Calculated properties

formula & space group & system & experimental value & method & remark & electron affinity [eV] \\
\hline
RhGeTe (100) surface & Pbca & 9.5 Å film & - & N12 & - & 4.4 \\
SrHOI & P63mc & (11-20) surface, 10.5 Å film & - & HISS & - & 1.6 \\
Pb$_{2}$SnS$_{3}$ (010) surface & Pmmn & 18.6 Å film & - & rMS-RPBEl & - & 2.8 \\
CdSnS$_{2}$ (10$\bar{1}$0) surface & P6$_{3}$mc & 14.1 Å film & - & DFT-PBEsol & doubtful: the cells may differ in a second way, such as a distortion that only some of them made, so their differences needn't come from the stated change & 3.9 \\
AlSb (100) surface & P4$_{2}$/mnm & 15.0 Å film & AlSb (F-43m): electron affinity = 3.64 eV & HISS+SOC & - & 4.7 \\
BiF$_{2}$Cl & - & thin film exposing the (001) face, about 14 Å thick (on the ordered crystal's own axes) & - & DFT-PBEsol & - & 4.7 \\
ThSe$_{2}$Cl$_{2}$ & C2/m & 2D form, 2 layers & - & rVV10 & - & 4.7 \\
ZnGeN$_{2}$ (11$\bar{2}$0) surface & R3m & 4.8 Å film & - & DFT-r2SCAN & - & 5.0 \\
Ag2HgSnS3Te & Cm & (010) surface, 16.3 Å film & - & DFT (LDA) & - & 5.5 \\
YClBr2 & C2/m & sheet, 1 layer & - & r2SCAN+D3(BJ) & - & 3.3 \\
scheelite-type RbO$_{4}$I (001) surface & - & 9.7 Å film & - & DFT-PBEsol & - & 5.1 \\
YAgS2 & - & (001) film, about 12 Å thick (on the ordered crystal's own axes) & - & DFT (LDA) & - & 4.0 \\
InGa2Te3 & - & sheet & - & r2SCAN-L & - & 3.5 \\
InMnF3 & Ama2 & (100) surface, 8.1 Å film & - & BEEF-vdW & not the ground state & 3.0 \\
NaRhS$_{2}$ (11$\bar{2}$0) surface & P$\bar{3}$m1 & 9.0 Å film & - & mTASK & - & 3.6 \\
MgSbSe$_{2}$I (100) surface & C2/m & 6.6 Å film & - & HSEsol & - & 4.5 \\